DFT (PBE) run on cubic ZnTe (F-43m) (remark: doubtful) finished: mean electronic dielectric constant ε∞ = 9.071 [measured: electronic permittivity 7.28 (sphalerite)]
DFT (r2SCAN) run on AlTaO4 (P-4m2), on the lattice of ScTaO4 finished: mean NN distance = 1.935 angstrom, average Al-site bond length (4 nearest neighbors) = 1.942 angstrom
PBE+D3(BJ) run on trigonal ZrTe2 (P-3m1), biaxially strained by -0.75% in the (0001) plane finished: cell length a = 3.846 angstrom, lattice parameter c = 6.566 angstrom, ρ_calc = 6.838 g/cm³, mean NN distance = 2.883 angstrom, minimum distance from Zr to its nearest neighbors = 2.883 angstrom, first-shell Zr bond distance (max.) = 2.883 angstrom [measured: unstrained ZrTe2 (P-3m1): density 6.38 g/cm³; unstrained ZrTe2 (octahedral coordination, P-3m1): a = 3.95, c = 6.63 Å]
DFT (PBEsol) run on trigonal ZrSi3O8 (P3m1) finished: theoretical bandgap = 4.6 eV